DFT results

Compound, Symmetry, System, Functional, Remark, Result
TiAl (titanium aluminide), Pmma, "(010) facet, t_film = 5.8 Å", AM05, -, density of states within about 0.2 eV of the Fermi level 1.415 states/eV per atom
AuMgSb, -, "(110)-oriented film, thickness t ≈ 11 Å (ordered-cell indices)", PBEsol, -, density of states within about 0.2 eV of the Fermi level 0.232 states/eV per atom
AgMg2Ni, P4/mmm, "(110) facet, t_film = 10.8 Å", HSE06, -, density of states within about 0.2 eV of the Fermi level 0.348 states/eV per atom
RuB2, -, "(100) film, about 10 Å thick, with Fe for the outermost Ru", r2SCAN+rVV10, -, density of states within about 0.2 eV of the Fermi level 0.334 states/eV per atom
body-centered tetragonal gallium, -, "(110) facet, t_film = 18.0 Å", r2SCAN+rVV10, -, density of states within about 0.2 eV of the Fermi level 0.366 states/eV per atom
CoFe3Ta2, P6_3/mmc, "(10-10) facet, t_film = 4.1 Å", HSE03, -, density of states within about 0.2 eV of the Fermi level 0.618 states/eV per atom; spin polarisation near the Fermi level -1.24 %; largest spin moment on one atom 3.254 μB
PtSe4Y5, I4/mmm, "(100) facet, t_film = 6.0 Å", HSE06, doubtful, density of states within about 0.2 eV of the Fermi level 0.495 states/eV per atom
Ga8MgPd6, R-3, "(10-11) facet, t_film = 11.8 Å", r2SCAN+SOC, -, density of states within about 0.2 eV of the Fermi level 0.285 states/eV per atom
ScAgGa, -, "(100) film, about 9 Å thick ({11-20} on the underlying hexagonal axes), with Pd for the outermost Ag", HSE03, -, density of states within about 0.2 eV of the Fermi level 0.594 states/eV per atom
Cu2GeSeTe2, Imm2, "(100) facet, t_film = 8.5 Å", PBEsol, doubtful, density of states within about 0.2 eV of the Fermi level 0.518 states/eV per atom
TaPdZn2, P4/mmm, -, HSE06, -, density of states within about 0.2 eV of the Fermi level 0.286 states/eV per atom; mean Fermi velocity 6.959 10⁵ m/s
Fe7Co2, P-3m1, "(10-10) surface, 10.3 Å film", LDA, -, density of states within about 0.2 eV of the Fermi level 0.950 states/eV per atom; spin polarisation near the Fermi level -3.62 %; largest spin moment on one atom 2.675 μB